Ba2PdGa2 (C2/m, no. 12) | PBEsol | min. internuclear distance 2.554 Å
Ca2MoO5 (C2, no. 5) | HSE06 | min. internuclear distance 1.749 Å
SrHOBr (C2/m, no. 12) | HSE06 | min. internuclear distance 0.961 Å
Au2Ag3In2 (C2/m) | r²SCAN | min. internuclear distance 2.854 Å
Hf4ZrC2N3 (C2/m) | r²SCAN | min. internuclear distance 2.238 Å
InAuZrTe3 (P21/m) | PBEsol | min. internuclear distance 2.725 Å
Ti4W (P2_1/m, no. 11) | r²SCAN | min. internuclear distance 2.517 Å
ZrS2 (P2_1/m, no. 11) | HSE06 | min. internuclear distance 2.533 Å
Hg2ZnSeTe2 (Cm, no. 8) | r²SCAN | min. internuclear distance 2.441 Å
La6Co2N (C2/m, no. 12) | PBEsol | min. internuclear distance 2.417 Å
Al2Si2O7 (P2_1/c, no. 14) | HSE06 | min. internuclear distance 1.587 Å
PdNiSn4 (P21/c) | r²SCAN | min. internuclear distance 2.555 Å
Pd3InSn (C2/m, no. 12) | r²SCAN | min. internuclear distance 2.677 Å
Ru6Pt (C2/m, no. 12) | PBEsol | min. internuclear distance 2.628 Å
RbFeS2 (C2/c, no. 15) | PBEsol | min. internuclear distance 2.130 Å
TiSnS4 (P21/c) | r²SCAN | min. internuclear distance 2.394 Å
MgZn2O3 (Cc, no. 9) | HSE06 | min. internuclear distance 1.964 Å
Sc6BiSe3 (P2_1/m, no. 11) | r²SCAN | min. internuclear distance 2.590 Å
Mg2Cd2STe3 (Cm, no. 8) | HSE06 | min. internuclear distance 2.546 Å
Ag2HgGeSeTe3 (Cm) | r²SCAN | min. internuclear distance 2.378 Å
Ag8In2Sn (C2/m, no. 12) | r²SCAN | min. internuclear distance 2.885 Å
Ni3Ge4 (C2/m, no. 12) | r²SCAN | min. internuclear distance 2.341 Å
(100) CrRh surface (Cmmm, no. 65), 5.7 Å film | r²SCAN (remark: doubtful) | min. internuclear distance 2.067 Å
Cs2BaSn2S4 (C2/m, no. 12) | HSE06 | min. internuclear distance 2.490 Å